1. monoclinic hafnium(IV) oxide (P21/c, no. 14), complex of substitutional Si on the Hf site and substitutional Al on the Hf site, charge -1, C1 symmetry, atom: the defect's Si, with 4 O as neighbours: r²SCAN single-atom (Einstein) wavenumber (stiffest axis, with all other atoms held) 663 cm-1, single-atom (Einstein) wavenumber (middle axis, with all other atoms held) 629 cm-1, single-atom (Einstein) wavenumber (softest axis, with all other atoms held) 528 cm-1